Mn2RaF6 (P-31m, #162) / r2SCAN+U / depth of the opposite-spin VBM below the overall VBM: 3.33 eV / opposite-spin CBM relative to the overall CBM: 0.58 eV
CuSr2F6 (Cmce, #64) / r²SCAN / depth of the opposite-spin VBM below the overall VBM: 0.02 eV / opposite-spin CBM relative to the overall CBM: 2.88 eV
pyrochlore Mn2Tl2O7 / r2SCAN+U / depth of the opposite-spin VBM below the overall VBM: 0.18 eV / opposite-spin CBM relative to the overall CBM: 1.19 eV
monazite-type CrLaO4 / r2SCAN+U / depth of the opposite-spin VBM below the overall VBM: 2.10 eV / opposite-spin CBM relative to the overall CBM: 0.90 eV
CrTl4I6 (P4/mnc, #128) / r2SCAN+U+rVV10 / depth of the opposite-spin VBM below the overall VBM: 0.61 eV / opposite-spin CBM relative to the overall CBM: 0.95 eV
Rb3Sc2CrTe6 (C2/m) / r2SCAN+rVV10 / depth of the opposite-spin VBM below the overall VBM: 0.07 eV / opposite-spin CBM relative to the overall CBM: 0.35 eV
U2ClF6 (C2/m, #12) / r2SCAN+U / depth of the opposite-spin VBM below the overall VBM: 3.17 eV / opposite-spin CBM relative to the overall CBM: 2.19 eV
C11H7Co2N3O7 (P-1) / r2SCAN+rVV10 / depth of the opposite-spin VBM below the overall VBM: 0.16 eV / opposite-spin CBM relative to the overall CBM: 0.05 eV
PuBeLaN3 (P-1, #2) / r²SCAN / depth of the opposite-spin VBM below the overall VBM: 0.86 eV / opposite-spin CBM relative to the overall CBM: 0.27 eV
PbEu3I8 (P3m1) / r2SCAN+rVV10 / depth of the opposite-spin VBM below the overall VBM: 2.41 eV / opposite-spin CBM relative to the overall CBM: 0.00 eV
CsLaVSe4 (P21/m) / r2SCAN+rVV10 / depth of the opposite-spin VBM below the overall VBM: 1.18 eV / opposite-spin CBM relative to the overall CBM: 0.66 eV
PrCe3Rb4S8 (R-3m, #166) / r2SCAN+rVV10 / depth of the opposite-spin VBM below the overall VBM: 0.03 eV / opposite-spin CBM relative to the overall CBM: 0.03 eV